vacuum-separated ZrO₂ (100) slab containing 6 cation planes and constructed from the nonpolar orthorhombic structure (space group Pbcn), 5.0 x 5.6 x 5.2 Å reference cell for hkl, uncovered surfaces
functional: r2SCAN+rVV10
remark: not checked against measurements; the Pbcn crystal isn't quite a minimum; it may have no barrier to the lower form; only metastable; the k-mesh can miss a band edge
EA (bulk band edge, mean of both faces): 2.81 eV

a free-standing (101) film of 4 cation layers cut from polar orthorhombic (Pca21) Hf0.5Zr0.5O2, polar axis c, Hf and Zr in alternate planes, 1×2 cell, with 1 × (O²⁻ added on the positive face and O²⁻ taken off on the negative face) per 74 Å² cell
functional: HSE06 on r2SCAN+rVV10 geometries
remark: not checked against measurements; it may have no barrier to the lower form; only metastable; the k-mesh can miss a band edge
electron affinity of the negative polar surface: 2.43 eV

vacuum-separated HfO₂ (111) slab containing 10 cation planes and constructed from the non-centrosymmetric orthorhombic structure (space group Pca2_1), bulk polarization along c, pristine surfaces
functional: one-shot HSE06 on r2SCAN+rVV10 orbitals and geometries
remark: not checked against measurements; the k-mesh can miss a band edge
electron affinity χ of the positively poled surface, referenced to the bulk conduction band minimum: -0.40 eV
electron affinity from the bulk CBM at the negative polar surface: 4.26 eV

unsupported 4-cation-layer slab model of the rutile (P42/mnm) GeO₂ (110) surface, 2×1 surface unit cell, area 36 Å², HF adsorbed on both sides, 4 on each
functional: r2SCAN+rVV10
remark: not checked against measurements; some molecules are loosely bound and turn easily; sensitive to the arrangement of H; the k-mesh can miss a band edge
EA (bulk band edge, mean of both faces): 6.03 eV